H-terminated Si(001)-(2×1) except at the reaction site, reaction Si2H6(g) → SiH3* + SiH3* (dissociative adsorption) at neighbouring atoms of two dimers in one row (bare Ge and bare Ge), in-plane supercell area 2.36 nm²; transition-state theory on HSE06-D3(BJ)//r2SCAN+rVV10 (remark: r2SCAN+rVV10 missed its lab check on barriers); log10 of the rate of crossing the barrier in s⁻¹ (from the gas at 1 Torr, per free site, 400 °C) 2.8; log10 of the rate of crossing the barrier in s⁻¹ (from the gas at 1 Torr, per free site, 600 °C) 2.6; log10 of the rate of crossing the barrier in s⁻¹ (from the gas at 1 Torr, per free site, 800 °C) 2.5; log10 of the rate of crossing the barrier in s⁻¹ (from the gas at 1 Torr, per free site, 1000 °C) 2.4; log10 of the rate constant of crossing the barrier in s⁻¹ (from the adsorbed state, 400 °C) 8.6; log10 of the rate constant of crossing the barrier in s⁻¹ (from the adsorbed state, 600 °C) 9.2